First-principles data

In7Ga5 [Pmm2] was studied in r2SCAN meta-GGA, where its states at the Fermi level equals 0.42 per eV per atom.